DFT results

Q: What does r²SCAN give for DyFe3Co2 (P6/mmm)?
A: The volume per atom is 14 Å^3/atom.

Task: estimate the r2SCAN+rVV10 result for monoclinic BiSc3Te6 (C2/m).
Answer: volume per atom 32 Å^3/atom

Task: estimate the r2SCAN+rVV10 result for rhombohedral VTeF (R-3m).
Answer: maximum magnetic moment on an individual atom 2.26 μ_B, magnetization 0.00 T, abs((N_↑ − N_↓)/(N_↑ + N_↓)) at EF 0.00 % and energy gain of the FM state over the most stable alternative spin configuration -39 meV per magnetic atom

Task: estimate the r²SCAN result for Re3Ge (R-3c).
Answer: E_form 0.3 eV/atom

Q: What does r2SCAN+rVV10 give for tetragonal Nb2OTe2 (I4/mmm)?
A: The volume per atom is 23 Å^3/atom.

Q: What does r2SCAN+rVV10 give for the (0001) surface plane of trigonal CuSbSe2 (P3m1) (remark: may be polar)?
A: The γ_surf is 0.4 J/m2.

Q: What does the RPA on the spins' coupling (on r2SCAN+U's orbitals) give for AgMn2AlTe4 (I-42m)?
A: The energy of antiparallel relative to parallel spins in the random phase approximation is -32 meV per magnetic atom and the superexchange interaction via one bridging anion in the random-phase approximation is -7.9 meV.

Q: What does r2SCAN+rVV10 give for monoclinic CoIr2S5 (P2_1/m)?
A: The E_form is -0.5 eV/atom.